Q: What does PBEsol give for a (11-20)-oriented surface of Mg4Ir2GeSi in P-6m2, No. 187 (d_slab = 10.5 Å)?
A: The work function Φ is 4.31 eV.

Q: What does HSE06 give for Sn_Ti in D022 TiAl3 (1 out of 9)?
A: The substitution energy E_sub is 3.32 eV.

Q: What does HSE06 give for Ga_Ge^0 in Sr4Ga3Ge in Pmm2, No. 25 (periodic cell with 32 atoms)?
A: The DOS within ~0.4 eV of EF is 0.533 states/eV per atom.

Q: What does HSE12s give for a (110)-oriented surface of TiNbV in P4/nmm, No. 129 (d_slab = 4.5 Å)?
A: The work function Φ is 4.39 eV.

Task: estimate the r2SCAN result for V_Rh^0 (4-fold site) in SrRh2Zn2 in I4/mmm, No. 139 (periodic cell with 30 atoms).
Answer: DOS within ~0.4 eV of EF 0.485 states/eV per atom

Task: estimate the SevenNet-l3i5 (machine-learned potential) result for a (010)-oriented surface of CoAsS in Pmn2_1, No. 31 (d_slab = 13.6 Å).
Answer: surface energy σ 1.67 J/m2

Task: estimate the rev-vdW-DF2 result for a (101)-oriented surface of RhAl8 in I4/mmm, No. 139 (d_slab = 10.7 Å) (remark: doubtful: it includes the strain energy of another functional's geometry).
Answer: surface energy σ 1.14 J/m2

Q: What does r2SCAN give for Ta_Ru in Sr3CoRuO6 in R-3c, No. 167 (1 out of 4)?
A: The lattice parameter a is 9.677 angstrom, the unit cell dimension c is 11.04 angstrom, the average distance from the impurity site to the 6 nearest atoms is 1.990 angstrom and the atomic volume change ΔΩ/Ω0 is 1.452 %.